crystal & space group & system & method & remark & result \\
\hline
(100) tetragonal Ag$_4$Ti surface & I4/m, tetragonal & 16.1 Å thick film & HSE06 & doubtful: it includes the strain energy of another functional's geometry & γ$_{surf}$ 1.54 J/m^2 \\
hexagonal Sn$_2$RhIrMg$_4$ & P$\bar{6}$m2, hexagonal & neutral Sn vacancy (next to 3 Rh), 32 atoms per supercell & r2SCAN+SOC & - & mean density of states in a window of roughly ±0.4 eV centred on E$_F$ 0.423 states/eV per atom \\
(001) tetragonal Ru$_2$W surface & I4$_1$/amd, tetragonal & 11.7 Å thick film & HSE06 & doubtful: it includes the strain energy of another functional's geometry & γ$_{surf}$ 3.60 J/m^2 \\
tetragonal Rb₂KInF₆ & - & Sc substituting for In (ScIn), 1 in every 4 substituted & HSE06 & - & length of lattice vector a 6.408 Å; unit cell dimension c 9.287 Å; mean distance between the dopant and its 6 nearest neighbours 2.024 Å; per-atom volume change ΔV/V$_0$ -0.661 % \\
Na₂MnSnSe₄ & I-4 & neutral Sn vacancy, pure-element reservoirs, 32-atom supercell & r²SCAN & - & formation energy 4.40 eV \\
monoclinic SnZrS$_3$Se & Cm, monoclinic & 2D form, 2 ML & r2SCAN+rVV10 & doubtful: the smearing may have much effect on the result & ionization potential 6.64 eV \\
orthorhombic PdCs$_2$Te$_2$ & Immm, orthorhombic & - & LDA & - & orientationally averaged effective hole mass (harmonic average) 0.821 m0 \\
(100) monoclinic TaWAs$_3$ surface & C2/m, monoclinic & 5.5 Å thick film & r²SCAN & - & γ$_{surf}$ 0.65 J/m^2 \\
trigonal RhNa$_2$F$_6$ & P$\bar{3}$1m, trigonal & neutral interstitial H atom, 27-atom simulation cell, with respect to the elemental phases & SevenNet-l3i5+D3(BJ) (machine-learned potential) & - & formation energy -1.37 eV \\
Y3Ir2Pd & C2/m & Ni substituting for Pd, 1 in 4 & HSE06 & - & mean density of states in a window of roughly ±0.4 eV centred on E$_F$ 0.353 states/eV per atom \\
monoclinic AgPdO$_2$ & P2/m, monoclinic & - & MACE-MPA-0 (machine-learned potential) & - & shear modulus (VRH average) 22.88 GPa; E$_{Hill}$ 63.06 GPa; Poisson's ratio (Voigt–Reuss–Hill average) 0.378; polycrystalline longitudinal sound velocity 3.970 km s⁻¹; polycrystalline transverse sound velocity 1.757 km s⁻¹; Debye temperature from elastic constants 246.2 K \\
monoclinic InWO$_4$ & P2$_1$/c, monoclinic & F at the O position (2-fold site), substitution level 1/16 & r²SCAN & - & length of lattice vector a 5.754 Å; lattice parameter b 4.734 Å; unit cell dimension c 5.763 Å; mean distance between the dopant and its 2 nearest neighbours 2.131 Å; per-atom volume change ΔV/V$_0$ 1.227 % \\